Simulation summary

* La5Mg6Sr, (001) film, ~8 Å thick ({110} of the parent cubic lattice): LDA (VWN) calculated VBM–CBM gap 0.00 eV
* A15 SnMo3: r2SCAN+rVV10+SOC average DOS within approximately ±0.4 eV of the Fermi level 0.553 states/eV per atom
* ScRbTe2(11-20) surface (R-3m), 4.3 Å thick film: r2SCAN meta-GGA ionization potential (IP) 5.00 eV
* Sr2NH (Fd-3m): DFT (PBEsol) isotropic aggregate V_P 4.734 km/s, shear sound speed (polycrystalline) 2.874 km/s, Debye temperature from elastic constants 354.0 K
* Ba3Fe3Si2TaO14 (P321), neutral O-site vacancy (V_O) (site 1 of 3), supercell of 46 atoms: DD-r2SCANH (remark: not the ground state) calculated largest gap near E_F 2.874 eV, calculated energy gap between occupied and unoccupied states 2.874 eV, M_tot per cell 30 μB, maximum local spin moment 4.064 μB
* Zr6NO2(001) surface (Pnnm), 14.6 Å thick film: vdW-DF2 work function 3.45 eV
* BiFeO4(110) surface (I41md), 7.3 Å thick film: PBEsol+DMFT highest long-lived on-site d-electron moment in the paramagnetic (PM) phase 3.651 μB, maximum equal-time d-shell moment 3.794 μB
* Al3Ga3As2Sb4 (Pmm2), Si substitutional on As (Si_As), 1 out of 8: r2SCAN meta-GGA (remark: doubtful) ΔE_sub 1.48 eV
* TaTi2O6 (P42/mnm), (001) surface, 4.5 Å film: HSEsol calculated VBM–CBM gap 2.04 eV
* strontium stannate (SrSnO3) (C2221), N substitutional on O (N_O) (site 1 of 4), 1 out of 24: HSE06 hybrid DFT calculated energy gap between occupied and unoccupied states 1.755 eV, M_tot per cell 1 μB, maximum local spin moment 0.711 μB
* Ba5Bi2O2 (C2/m): DFT-LDA formation energy per atom -1.90 eV per atom
* Ti2CrIr (Fm-3m): r2SCAN meta-GGA atomic volume 14.4 Å³/atom